First-principles data

At the r²SCAN level, CuPt3Sr2 [R-3m] shows an E_f of -0.78 eV/atom.